Calculations on monoclinic RuAs4 (space group C2/c) (wavelength: 980, thickness: 1000, diameter: 20, bias: 1, gap: HSE06, bands: hse06, shift: -0.28) with AMSET (on HSE06's bands) (remark: with an input set by hand) yield an electron mobility in the photodiode of 473.5 cm2/V·s and a μp in the photodiode of 593.5 cm2/V·s.
With r2SCAN, we obtain for the (1 1 2) surface of CrVO4-type titanium orthosilicate a surface energy of 0.6 J/m^2.
Calculations on orthorhombic Yb2HfO4 (space group Pbam) with r2SCAN yield a ρ of 10.66 g/cm3, an energy relative to competing phases of 6 meV atom⁻¹ and a cohesive energy of 6.59 eV per atom.
Calculations on chalcopyrite beryllium silicon nitride with r2SCAN+rVV10 yield a shear modulus μ of 189 GPa and a Young's modulus of 449 GPa.
Calculations on BaPdCu (space group P-6m2) with LDA yield a computed electronic band gap of 0.0 eV.
Calculations on the (10-10) surface of rhombohedral YBiO3 (space group R3c) with r2SCAN yield a surface energy of 0.9 J/m^2.
Calculations on hexagonal CuTaSe2 (space group P63mc) with r2SCANh yield a magnetization M of 0.0 Bohr magnetons per atom.
With r2SCAN, we obtain for Zn2TeS (space group Cm) a ρ of 5.08 g/cm3, an energy relative to competing phases of 50 meV atom⁻¹ and a cohesive energy of 2.77 eV per atom.
Calculations on the (0 0 1) surface of tetragonal TiNb2C3 (space group I4/mmm) with r2SCAN yield a surface energy of 1.3 J/m^2.
Calculations on TiNb2Ga (space group P42/mmc) with a learned potential, harmonic, on a structure that the potential relaxed and DFT didn't yield a MLIP-predicted lowest ω_opt(Γ) (< 0 if imaginary) of -30 cm-1, a highest zone-centre mode wavenumber from an ML force field neglecting LO/TO splitting of 314 cm-1, a lowest cell-doubling zone-boundary phonon frequency (MLIP, imaginary modes shown as negative) of -45 cm-1, a MLIP minimum phonon frequency ω_min (negative if imaginary, otherwise 0) of -45 cm-1 and a maximum phonon frequency (machine-learning potential) of 314 cm-1.
Calculations on Li2Si(CN2)3 (space group R-3c) with r2SCANh yield a total (electronic + ionic) dielectric constant of 10.
With r2SCAN, we obtain for the (0 1 0) surface of orthorhombic Tm3S4 (space group Cmmm) a work function of 3.5 eV.